Computed values

CCSD(T)//ωB97X-D3(BJ) gives the gas-phase protolysis TiCpCl3 + HCl → TiCl4 + CpH (remark: the same calculation in ωB97M-V missed its lab check on activation energies; its basis overbinds saddles with such heavy atoms, so the barrier is probably too low) an activation enthalpy at 298 K (from separated reactants, singlet path) of 155.6 kJ/mol.

r²SCAN gives Ga on Zr's site in ZrSi2 (space group Cmcm) (rich limits set by the pure elements or spontaneous vacancies, ignoring other compounds) (remark: not checked against measurements) a solution energy (Zr-rich, Ga from bulk Ga) of 4.17 eV and a solution energy (Si-rich, Ga from bulk Ga) of 2.58 eV.